We ran rev-vdW-DF2//r²SCAN+rVV10 on the etch step (*NH)3SiF + CH3F(g) → (*NH)2SiF2 + *NH(CH3) (CH3F breaking the Si-N back bond; NH in place of three of the site's O neighbours) on α-cristobalite SiO₂(101) with a single-silanol density of 4.9 × 10^14 cm⁻² (1.63 nm² surface cell) (remark: not checked against measurements) and found that its reactant adsorption energy before reaction (negative means binding) is -0.33 eV and its ΔE from the separated reactants to the product is -0.41 eV.

When the etch step (*Ge)(*GeH)(*Si)Si(OH) + H2O(g) → (*Ge)(*GeH)Si(OH)2 + *SiH (H2O breaking the Si-Si back bond) on H/Si₀.₅Ge₀.₅(100)-(2×1) at a coverage of one H on each dimer atom (scission of the 2.36 Å bond at the Si center initially coordinated by one O (1.66 Å), one Si (2.36 Å) and two Ge (2.40, 2.47 Å), 1.22 nm² cell) is calculated with rev-vdW-DF2//r²SCAN+rVV10 (remark: not checked against measurements; one random arrangement of the alloy), the E_ads of the reactant (negative if bound) is -0.49 eV, the reaction energy ΔE_r (product relative to isolated reactants) is -0.42 eV and the reaction energy E_rxn of product formation at the best site located, referenced to infinitely separated reactants is -0.48 eV.

We ran r²SCAN+rVV10 on the reaction H2O(g) → OH* + H* (dissociative adsorption; OH goes to the Si atom and H to the C atom) at two bonded surface atoms (bare Si and bare C) on otherwise H-covered 4H-SiC(11-20) (1.07 nm² cell) (remark: not checked against measurements) and found that its reactant adsorption energy (negative if bound) is -1.09 eV and its ΔE_rxn from the separated reactants to the product is -4.02 eV.

When the etch step (*Si)3SiCl + MeOH(g) → (*Si)3Si(OCH3) + HCl(g) (MeOH replacing Cl) on chlorine-terminated silicon (111) with one Si-Cl bond per top-layer atom (1.15 nm² surface cell) is calculated with RPBE//r²SCAN+rVV10 (remark: not checked against measurements), the E_ads of the reactant (negative if bound) is 0.09 eV, the ΣE(isolated products) − ΣE(isolated reactants) is 0.20 eV, the energy of the adsorbed products relative to the separated reactants is 0.27 eV and the E_des of the gaseous product is -0.07 eV.

We ran HSE06-D3(BJ)//r²SCAN+rVV10 on the etch step *Hf + *OH + HF(g) → *Hf-F + H2O(g) (HF turning OH into H2O) on hydroxylated (1̄11)-oriented monoclinic HfO₂ bearing 2.3 terminal hydroxyls and 2.3 bridging hydroxyls (OH) per nm² (1.31 nm² surface cell) (remark: not checked against measurements) and found that its reactant adsorption energy before reaction (negative means binding) is -0.49 eV, its energy change of reaction, separated reactants to products after desorption is -0.29 eV, its energy of reaction at the most favorable site found, from isolated reactants to desorbed products is -0.52 eV and its reaction energy before product desorption, relative to the separated reactants is -1.39 eV.

When the reaction N2H4(g) + H* → N2H3* + H2(g) (exchange with a surface group; the molecule's H atom bonds to the surface group's H atom, and the rest of the molecule stays on the surface) at a surface Ga atom on otherwise clean GaN(10-10) (1.32 nm² cell) is calculated with rev-vdW-DF2//r²SCAN+rVV10 (remark: not checked against measurements), the reactant adsorption energy (negative if bound) is -2.02 eV, the energy change on going from the separated reactants to the separated products is -1.13 eV, the reaction energy ΔE, separated reactants → adsorbed products (before desorption) is -1.23 eV and the ΔE_des of the gaseous product is 0.11 eV.

When the reaction SiHCl3(g) + H* → SiHCl2* + HCl(g) (exchange with a surface group; the two bonds swap partners) at a surface Ge atom on H-covered Ge(111) (1.25 nm² cell) is calculated with HSE06-D3(BJ)//r²SCAN+rVV10 (remark: not checked against measurements), the reactant adsorption energy (negative if bound) is -0.40 eV, the energy change on going from the separated reactants to the separated products is 0.20 eV, the reaction energy ΔE, separated reactants → adsorbed products (before desorption) is -0.04 eV and the ΔE_des of the gaseous product is 0.24 eV.

When the reaction Hf(NEtMe)4 → Hf(NEtMe)3* + NEtMe* (dissociative adsorption) on bare α-Al2O3(0001) (1.37 nm² cell) is calculated with rev-vdW-DF2//r²SCAN+rVV10 (remark: not checked against measurements), the reactant adsorption energy (negative if bound) is -5.59 eV, the ΔE_rxn from the separated reactants to the product is -5.20 eV and the E_rxn at the most stable site found (product vs. separated reactants) is -5.65 eV.